Q: What does HSE06+BSE give for KAuO₂ [Cmcm] (-0.75% biaxial strain in the (001) plane)?
A: The lowest direct exciton binding energy is 2.267 eV.

Q: What does HSE06+BSE give for beta-cristobalite SiO₂ [I4̄2d] (+2% uniaxial strain along [110], other dimensions held)?
A: The lowest direct exciton binding energy is 1.316 eV and the index of refraction at 589 nm (excitons included) is 1.528.
Measurements on unstrained SiO2 (quartz) find a refractive index of 1.544 (at 589 nm, uniaxial crystal). Measurements on unstrained SiO2 (α-quartz, P3121) find an exciton binding energy of 0.6 eV (single crystal, approximate, absorption edge minus first exciton peak).

Q: What does HSE06+BSE give for CaZrP₂O₈ [P3̄m1]?
A: The lowest direct exciton binding energy is 0.755 eV and the index of refraction at 589 nm (excitons included) is 1.836.

Q: What does HSE06+BSE give for rhombohedral BS?
A: The lowest direct exciton binding energy is 0.328 eV, the lowest bright exciton energy is 3.752 eV and the index of refraction at 589 nm (excitons included) is 2.702.

Task: estimate the HSE06+BSE result for BeO [P42/mnm].
Answer: lowest direct exciton binding energy 0.781 eV and index of refraction at 589 nm (excitons included) 1.764
Measurements on BeO (bromellite (wurtzite type), P63mc) find a refractive index of 1.719 (at 589 nm). Measurements on BeO (wurtzite, P63mc) find an exciton binding energy of 0.175 eV.

Q: What does HSE06+BSE give for NaGaH₄ [Cmcm]?
A: The lowest direct exciton binding energy is 1.113 eV, the lowest bright exciton energy is 5.020 eV and the index of refraction at 589 nm (excitons included) is 1.943.

Task: estimate the HSE06+BSE result for YSbO₂S [P3m1].
Answer: lowest direct exciton binding energy 0.246 eV, lowest bright exciton energy 3.088 eV and index of refraction at 589 nm (excitons included) 2.981

Q: What does HSE06+BSE give for FrKF₂ [R3̄m] (-3.6% biaxial strain in the (0001) plane)?
A: The lowest direct exciton binding energy is 0.893 eV, the lowest bright exciton energy is 6.248 eV and the index of refraction at 589 nm (excitons included) is 1.620.